compound  method  nearest-neighbour distance to C at the saddle point for the most facile hop [Å]  vertical distance above the clean surface's outermost atom at the saddle of the minimum-barrier hop [Å]  q<sub>Bader</sub> at the saddle point of the easiest hop [e]  magnitude of the adatom's Hirshfeld spin moment at the transition state of the lowest-barrier hop [Bohr magnetons]
single silver adatom on a bare TaC(100) surface  r2SCAN+rVV10  2.35  2.19  -0.15  0.00